DFT results

one Cu adatom on surface-alloyed Al(111) (top-layer atomic ratio Cu:Al = 1:3) / DFT (PBEsol) (remark: not checked against measurements; the adatom is partly embedded, or the surface buckles under it; the added element's arrangement is assumed) / hopping diffusion barrier E_hop along the lowest-barrier direction 0.931 eV / adatom–surface atom exchange barrier, E_ex 0.314 eV
initially clean Ir(100) after adsorption of 10.2 Cl atoms per nm², reaction 1/2 Cl2(g) → Cl(surface), 1.18 nm² slab cell / rev-vdW-DF2//r2SCAN+rVV10 (remark: r2SCAN+rVV10 missed its lab check) / ΔE_r averaged over coverage from 0 to this value -1.70 eV / avg. reaction energy, initial coverage 6.8 nm⁻², final coverage as stated -1.01 eV
gas-phase oxidative addition Ru(cymene) + HBr → RuH(cymene)Br, cymene: p-cymene / PBE0-D3(BJ)//ωB97X-D3(BJ) (ωB97X-V for some structures) (remark: the same calculation in ωB97M-V missed its lab check on transition metals' reaction enthalpies) / 298 K reaction enthalpy -263.6 kJ/mol
bare Rh(111), P atom (bonded to 3 Cl, and to Rh of the surface) of intact adsorbed PCl3, coverage 1.01 per nm² / RPBE ΔSCF on r2SCAN+rVV10 geometries (remark: not checked against measurements; at best metastable, as a reacted form is lower) / work-function-corrected P 2p3/2 binding energy shift vs. P with 3 bonded Cl neighbours in PCl₃ vapour (Φ of the adsorbate-free surface added) -2.82 eV